Computed values

compound; space group; system; method; remark; maximum local spin moment [μ_B]; experiment
CoTeO3; Pnma, no. 62; (001) slab, slab thickness = 7.9 Å; r²SCAN; not the ground state; 2.623; -
CaIrO4; P21/c; -; HSEsol; -; 0.418; -
spinel Mg2VO4; -; -; M06-SX; -; 0.989; -
Ta3VN4; P-6m2, no. 187; neutral vacant Ta site (Va_Ta) (site 2 of 2), 32-atom supercell; TPSSh; -; 0.181; -
A-La2O3; -; Ge incorporated on the O sublattice (Ge_O) (6-fold site), 1 in every 18 substituted; r²SCAN; doubtful: two programs disagree under PBEsol; 0.657; -
Sr4N2BrI; R-3m; C substituting for N, 1 in 8; r²SCAN; doubtful: differences from other cells or methods may come from unequal k-meshes, smearings or other settings; 0.656; -
RbKMn2F6; I-42m; -; PBEsol+U; not the ground state; 4.660; -
cubic RbNiF3; Pm-3m; -; r2SCAN-L; -; 1.657; -
YCrPt6; P4/mmm, no. 123; neutral vacant Pt site (Va_Pt) (next to 4 Cr and 8 Pt), 32-atom supercell; HSE06; -; 3.462; -
orthorhombic La2CoO4; -; S incorporated on the O sublattice (S_O) (6-fold site), 1 in every 16 substituted; vdW-DF2; -; 1.966; -
Mn2SbVO6; P21/c, no. 14; -; r2SCAN+rVV10; not the ground state; 4.356; -
Cr2TiO4; Fddd, no. 70; -; PBEsol; -; 2.858; -
paramontroseite VO2; Pnma; -; HSE03; -; 0.885; -
melilite-type Be2Pr2GeO7; -; (100) slab, slab thickness = 3.8 Å; PBEsol; not the ground state; 1.831; -
Mn2FeTaO6; R3, no. 146; -; PBEsol; -; 4.016; -
Mg2CuAs2O8; P-1; -; HLE16; -; 0.511; -
HfV2O7; Pa-3; Ge substituting for O (next to 2 V), 1 in 28; HSE06; doubtful: differences from other cells or methods may come from unequal k-meshes, smearings or other settings; 0.509; -
chalcopyrite-type AgFeS2; -; -; PBEsol; -; 2.805; -
CoO; P63mc; -; HISS; not the ground state; 2.508; CoO (rock salt, Fm-3m): ordered moment 3.7 μB (for Co)
BaCoSeSO8; Cm, no. 8; -; WC; -; 2.550; -
TbAgTe2; P-421m, no. 113; -; HSE06; not the ground state; 5.919; -
Cs2RuF2I2Br2; Fmmm, no. 69; -; optB88-vdW; -; 1.478; -
3R-AgAlO2; -; Cr incorporated on the Ag sublattice (Cr_Ag), doped with 25% chromium; r²SCAN; doubtful; 3.472; -
CoSnO3; R-3; -; revTPSS; -; 2.621; -
BaCuCrS3; P21/m, no. 11; -; HSE06; -; 3.003; -
Ba2EuReO6; Fm-3m, no. 225; (110) slab, slab thickness = 6.0 Å; HSE06; not the ground state; 6.655; -
In2Al4P5Sb; P3m1, no. 156; neutral Cu interstitial (Cu_i), 36-atom supercell; SCAN+rVV10; -; 0.100; -
Mg2SiO4; Fd-3m, no. 227; Re incorporated on the Mg sublattice (Re_Mg), 1 in every 8 substituted; r²SCAN; doubtful; 0.627; -
Rb2NiBr5; I4mm; (100) surface, 18.6 Å film; r²SCAN; -; 0.942; -
Tl2ReCl2Br4; C2/m; (110) surface, 11.5 Å film; PBEsol; not the ground state; 1.852; -
TaMo2CrN2; P4mm, no. 99; Nb incorporated on the Ta sublattice (Nb_Ta), 1 in every 4 substituted; HSE06; doubtful; 2.455; -
YInO3; P63cm, no. 185; Ru incorporated on the In sublattice (Ru_In), 1 in every 6 substituted; HSE06; doubtful: differences from other cells or methods may come from unequal k-meshes, smearings or other settings; 2.009; -